With r²SCAN+rVV10, we obtain for P-3m1 La2O3 (01-11) covered by Fm-3m Pt (110) a shortest interatomic distance across the interface of 2.05 Å and an interface dipole (ID) of 1.95 eV.